Calculated properties

| formula | symmetry | theory | atomic volume [Å3/atom] |
|---|---|---|---|
| triclinic Nb2 O19 P3 Ta1 Ti2 | P1, no. 1 | DFT-r2SCAN | 12 |